Calculated properties

DFT (PBEsol) predicts that rhombohedral Hf5CN4 [#166] ((0001) in-plane biaxial strain of -3.6%) has a cell volume per atom of 11 Å^3/atom.